Computed values

Task: estimate the DFT (PBEsol) result for trigonal Ir3CuAl6 (P3m1) (ε_biax = +2% in the (0001) plane, all other strains zero).
Answer: density of states N(E) averaged over approximately EF ± 0.2 eV 0.432 states/eV per atom, energy relative to the unstrained structure 13.07 meV per atom and avg. in-plane stress (+ = tension) 6.662 GPa

Q: What does rev-vdW-DF2 give for monoclinic W2VS3Se3 (Cm) (ε_biax = +3% in the (100) plane, all other strains zero)?
A: The density of states N(E) averaged over approximately EF ± 0.2 eV is 0.391 states/eV per atom, the energy relative to the unstrained structure is 14.13 meV per atom and the avg. in-plane stress (+ = tension) is 3.831 GPa.

Task: estimate the HSE06 hybrid DFT result for hexagonal Ti4CdSiC2 (P-6m2).
Answer: density of states N(E) averaged over approximately EF ± 0.2 eV 0.297 states/eV per atom, isotropic shear modulus μ (Hill approximation) 106.4 GPa, isotropic Young's modulus in the Voigt–Reuss–Hill (VRH) scheme 258.1 GPa, elastic constant C11 324.9 GPa, elastic constant C12 77.50 GPa and elastic constant C13 65.31 GPa

Task: estimate the BEEF-vdW result for tetragonal Pd5ZnSb (P4/mmm) (remark: doubtful).
Answer: density of states N(E) averaged over approximately EF ± 0.2 eV 0.415 states/eV per atom

Q: What does DFT (PBEsol) give for monoclinic Mn2Au4Pd3 (C2/m) (remark: not the ground state)?
A: The density of states N(E) averaged over approximately EF ± 0.2 eV is 0.439 states/eV per atom, the electron spin polarization in an energy window around EF is -35.18 % and the highest spin magnetic moment among all atomic sites is 3.985 Bohr magnetons.

Q: What does DFT (PBEsol) give for La2Rh3Cd (R-3m)?
A: The density of states N(E) averaged over approximately EF ± 0.2 eV is 0.624 states/eV per atom, the isotropic shear modulus μ (Hill approximation) is 36.13 GPa, the isotropic Young's modulus in the Voigt–Reuss–Hill (VRH) scheme is 98.61 GPa, the elastic constant C11 is 173.9 GPa, the elastic constant C12 is 67.21 GPa and the elastic constant C13 is 105.7 GPa.

Task: estimate the PBEsol+D3(BJ) result for Sn2S3Te (P3m1) (+3% uniaxial strain along [1-100], other dimensions held).
Answer: density of states N(E) averaged over approximately EF ± 0.2 eV 0.246 states/eV per atom

Q: What does WC give for Sc3Au2Ga (P4/mmm)?
A: The density of states N(E) averaged over approximately EF ± 0.2 eV is 0.672 states/eV per atom.

Task: estimate the HSE03 result for hexagonal Sr4PdCuZn2 (P-6m2).
Answer: density of states N(E) averaged over approximately EF ± 0.2 eV 0.707 states/eV per atom

Task: estimate the DFT (PBEsol) result for trigonal HfVMo2N4 (P3m1) (+0.5% (0001) biaxial strain) (remark: doubtful: the average over energy may be far from the value at the Fermi level itself, and can even change the other way).
Answer: density of states N(E) averaged over approximately EF ± 0.2 eV 0.450 states/eV per atom

Task: estimate the mBEEF result for orthorhombic NbAlF5 (Immm) (constrained to the VAlF5 lattice) (remark: doubtful: a missing or small moment may come from starting with too little spin, or none).
Answer: density of states N(E) averaged over approximately EF ± 0.2 eV 0.954 states/eV per atom

Q: What does r2SCAN meta-GGA give for ε-Au3In (+0.75% (001) biaxial strain)?
A: The density of states N(E) averaged over approximately EF ± 0.2 eV is 0.302 states/eV per atom and the avg. in-plane stress (+ = tension) is 0.945 GPa.

Q: What does DFT (PBEsol) give for RbRuS2 (C2/c) (remark: doubtful: the average over energy may be far from the value at the Fermi level itself, and can even change the other way)?
A: The density of states N(E) averaged over approximately EF ± 0.2 eV is 0.672 states/eV per atom.

Q: What does r2SCAN meta-GGA give for rhombohedral Pd2AuBi4 (R-3m) (under 1 GPa pressure)?
A: The density of states N(E) averaged over approximately EF ± 0.2 eV is 0.367 states/eV per atom.

Task: estimate the HISS result for tetragonal In5AgCu (I4mm).
Answer: density of states N(E) averaged over approximately EF ± 0.2 eV 0.355 states/eV per atom

Q: What does r²SCAN+D3(BJ) give for tetragonal InSe (I4/mmm)?
A: The density of states N(E) averaged over approximately EF ± 0.2 eV is 0.058 states/eV per atom.